Computed values

[HSE06] ordered CdS0.25Te0.75 (No. 25), Cl replacing S (Cl(S)), 1 in 4: substitution energy = 0.74 eV
[PBEsol] Ca3TlN (calcium thallium nitride) (No. 221), Pb replacing Ca (Pb(Ca)), 1 in 24: density of states within about 0.4 eV of the Fermi level = 0.670 states/eV per atom
[OFR2] TaRu2 (Fd-3m): density of states within about 0.4 eV of the Fermi level = 1.146 states/eV per atom
[WC] pyrite-type lead(IV) oxide (remark: doubtful: it includes the strain energy of another functional's geometry): formation energy = -0.85 eV/atom [experimental value: PbO2 (tetragonal, P42/mnm): formation enthalpy -277.4 kJ/mol (298 K)]
[r²SCAN] ordered In0.5Ga0.5P (No. 115), Te replacing P (Te(P)) (next to 4 In), 1 in 12 (remark: doubtful: the cell may not be fully relaxed): change in volume per atom = 4.057 %
[HSE06] intermetallic CaLaPdAu, (110) thin film, about 10 Å thick, with Cu for the outermost Au: calculated band gap = 0.00 eV
[optPBE-vdW] BaNi2Si (barium nickel silicide), (100) thin film, about 10 Å thick, with Sr for the outermost Ba: work function = 3.44 eV
[LDA] Ga5PAs4 (Imm2), (100) surface, 7.9 Å film: electron affinity = 4.22 eV
[r²SCAN] Cs2AuCuTeSe (P1): volume = 41.2 Å³/atom
[SevenNet-l3i5 (machine-learned potential)] Cs2PdAuO4 (Amm2): bulk modulus = 28 GPa
[PBEsol] NbCrTe5 (niobium chromium telluride) (No. 11), (010) face, 5.7 Å film: electron affinity = 4.42 eV
[HSE06] Au2SnSb (gold tin antimonide) (No. 160), (11-20) face, 8.3 Å film: density of states within about 0.2 eV of the Fermi level = 0.380 states/eV per atom